{"formula": "BeCN2Si2", "sg": "I-4m2, #119", "case": "temperature: 300, grain: 20", "xc": "Boltzmann equation in r²SCAN", "directionally averaged lattice thermal conductivity κ_L at 300 K from the r2SCAN phonon BTE [W/m-K]": 225.69, "lowest directional κ_L at 300 K (r2SCAN, phonon BTE) [W/m-K]": 118.12, "highest-to-lowest directional ratio of lattice thermal conductivity κ_l at 300 K obtained by solving the BTE with r2SCAN force constants": 2.37, "⟨Γ/ω⟩ (phonon BTE, r2SCAN, 300 K) [%]": 0.15, "relative coherence contribution to the lattice thermal conductivity at 300 K (BTE, r2SCAN) [%]": 0.04, "isotropically averaged lattice contribution to the thermal conductivity for a crystallite size of 20 nm at 300 K (DFT, r2SCAN) [W/m-K]": 31.1}
{"formula": "ScZrC2", "sg": "R-3m", "xc": "r2SCAN meta-GGA", "magnetic moment per atom [μ_B/atom]": 0.00}